DFT results

transition-state theory on r2SCAN+rVV10 with PBEsol's prefactor gives a single W adatom on the Cu(111) surface alloy with 25 at.% Mn in the outermost layer (remark: not checked against measurements; the search for paths was incomplete; a saddle lies slightly off the traced path; functionals disagree on its spin; the added element's arrangement is assumed) a rate per path of hopping in the easiest direction (25 °C) of 1.6e+09 s⁻¹, a rate per path of hopping in the easiest direction (100 °C) of 6.7e+09 s⁻¹, a rate per path of hopping in the easiest direction (250 °C) of 3.4e+10 s⁻¹ and a rate per path of hopping in the easiest direction (400 °C) of 8.4e+10 s⁻¹.